{"formula": "Ca2O8P2Sr", "sg": "R-3m", "case": "+2.4% uniaxial strain along [0001]", "xc": "r2SCAN+rVV10", "atomic volume [Å3/atom]": 11.8}
{"formula": "zinc-blende SiSn", "xc": "DFT-PBEsol", "structural energy difference relative to the P-3m1 form [meV per atom]": -83.48}